DFT results

Calculations on N diffusion along the coincidence interface of Ru(0001) with Ti-terminated TiN(111) (matched at 16:13 surface cells, rotated by 13.9°, TiN strained by 0.3% and 0.3%) with r2SCAN (remark: this method missed its lab check; an idealized interface) yield a segregation energy relative to the most stable site in bulk Ru (negative = favourable) of -3.03 eV.